GeSi3 (Pmmn) was studied in HISS, where its calculated smallest direct gap equals 1.530 eV.
Within PBEsol, Ca2Pd2Cu (Immm) is found to have a calculated band gap of 0.00 eV.
SrWGaO5 (C2/c, monoclinic) was studied in r²SCAN, where its shortest distance between two atoms equals 1.839 Å.
Within r2SCAN+rVV10, B substituting for C (site 6 of 6) in HfNb7Al2C6 (P3m1) (16.7% B) is found to have a density of states within about 0.4 eV of the Fermi level of 0.233 states/eV per atom.
BaCuBi (I41md, tetragonal) was studied in r2SCAN+SOC (remark: doubtful: it includes the strain energy of another functional's geometry), where its formation energy equals -0.61 eV/atom.
Within PBEsol+DMFT, oxygen replacing carbon in AlNbCN (P3m1, trigonal) (1 out of 9) is found to have a largest lasting moment of a d shell in the paramagnet of 0.134 μB and a largest instantaneous moment of a d shell of 1.622 μB.
Within HSE06, the CsZnAs(11-20) surface (P-6m2, hexagonal) (10.6 Å thick film) is found to have a mean distance to the nearest neighbour of 2.774 Å, a distance between the film's outermost nuclei of 9.784 Å and a shortest distance between two atoms of 2.305 Å.
Mercury replacing zinc in Zn2Sn2As3Sb (C2, monoclinic) (1 out of 8) was studied in r²SCAN, where its lattice constant a equals 13.41 Å, its lattice constant b equals 6.018 Å, its lattice constant c equals 6.018 Å, its mean distance from the doped site to its 4 nearest neighbours equals 2.662 Å and its change in volume per atom equals 1.572 %.
Within HSE06, the NiAgAl3(11-20) surface (R3m, rhombohedral) (5.7 Å thick film) is found to have a work function of 4.29 eV.
the Ga3NPSb(11-20) surface (P3m1, trigonal) (7.5 Å thick film) was studied in PBEsol, where its electron affinity equals 4.39 eV.
Within r²SCAN, copper replacing aluminum in Ta4AlC3 MAX phase (16.7% Cu-doped) is found to have a density of states within about 0.4 eV of the Fermi level of 0.252 states/eV per atom.
In the lab, undoped ZrS3 (monoclinic, P21/m) shows an optical gap of 2.17 eV (single crystal, optical transmission). Within DD-RSH-CAM, Y substituting for Zr in ZrS3 (P21/m) (1 in 8) is found to have a calculated widest gap near the Fermi level of 1.648 eV, a net spin moment of the cell of 1 μB and a largest spin moment on one atom of 0.080 μB.
Within PET-OMat-S (machine-learned potential), Ni4ZnO5 (Immm, orthorhombic) (remark: not the ground state) is found to have a volume of 9.6 Å³/atom.
Phosphorus replacing sulfur (site 4 of 7) in CdZn6S7 (R3m, rhombohedral) (1 out of 21) was studied in r²SCAN, where its substitution energy equals 2.67 eV.
Within MACE-MPA-0 (machine-learned potential), the (10-10) surface of Ni2Si (P-62m) (22.1 Å film) is found to have a surface energy of 2.28 J/m2.
Sb substituting for Se in CdHg2S2Se (C2) (1 in 4) was studied in rev-vdW-DF2 (remark: doubtful: it includes the strain energy of another functional's geometry), where its substitution energy equals 1.07 eV.
Within LDA, HgIn2PbCl4 (C2/m, monoclinic) is found to have a calculated widest gap near the Fermi level of 1.124 eV and a calculated gap between filled and empty levels of 1.124 eV.
Within PET-OMAD-S (machine-learned potential), AgSn2Bi (P21/m, monoclinic) is found to have a bulk modulus of 60 GPa.
Within PET-OMAD-S (machine-learned potential), titanium replacing niobium (site 3 of 5) in Nb2AsP (C2, monoclinic) (1 out of 16) is found to have a substitution energy of -0.33 eV.
A neutral oxygen interstitial in Ru4Rh5 (I4/mmm, tetragonal) (27-atom cell, Rh-rich growth conditions) was studied in r²SCAN, where its formation energy equals 1.33 eV.
Within HSE06, the Ti3GaC(100) surface (P4/mbm, tetragonal) (11.6 Å thick film) (remark: doubtful: it includes the strain energy of another functional's geometry) is found to have a surface energy of 2.43 J/m2.
A neutral vacancy on the oxygen sublattice (site 2 of 2) in Mg2PbMnO6 (R3, rhombohedral) (40-atom host supercell, chemical potentials taken from the elemental phases) was studied in r²SCAN, where its formation energy equals 2.10 eV.
Ti3Pt2Ga (P4/mmm) was studied in TASK, where its density of states within about 0.4 eV of the Fermi level equals 0.831 states/eV per atom.
Within r²SCAN, TiTa6Nb2 (P-3m1) is found to have a lattice constant a of 4.647 Å and a lattice constant c of 8.621 Å.
A neutral cobalt-on-rhodium antisite (site 1 of 2) in Ru2Rh3CoAl6 (I4/mmm, tetragonal) (cell size N_atoms = 24) was studied in r2SCAN-L (remark: doubtful), where its density of states within about 0.4 eV of the Fermi level equals 0.305 states/eV per atom.
the ZrNiSi(001) surface (I4/mmm, tetragonal) (12.9 Å thick film) was studied in r²SCAN, where its surface energy equals 1.83 J/m2.
Within r²SCAN, a neutral vacancy on the tin sublattice (site 2 of 2) in CaSn4Se5 (Immm, orthorhombic) (cell size N_atoms = 30) is found to have a mean outward shift of the defect site's first shell of neighbours of 0.078 Å and a largest shift of a host atom of 0.153 Å.
Within sX-LDA, the Cs2AgIrCl6(110) surface (Fm-3m, cubic) (10.7 Å thick film) is found to have an ionization energy of 6.78 eV.
Within r²SCAN, a sheet of 4H-AgI (P63mc) (2 layers) is found to have a hole mass (harmonic mean over directions) of 0.548 m_e.
Within TASK, PdGeS (Pca21, orthorhombic) is found to have a calculated band gap of 0.39 eV.
the Ti2Fe(001) surface (I4/mmm, tetragonal) (9.4 Å thick film) was studied in r2SCAN+SOC (remark: doubtful), where its density of states within about 0.2 eV of the Fermi level equals 0.817 states/eV per atom, its largest spin moment on one atom equals 1.484 μB and its largest orbital moment on one atom, in size equals 0.022 μB.
Fe2Rh4Pt3 (C2/m) was studied in LDA (remark: not the ground state; doubtful: it includes the strain energy of another functional's geometry), where its formation energy equals -0.04 eV/atom.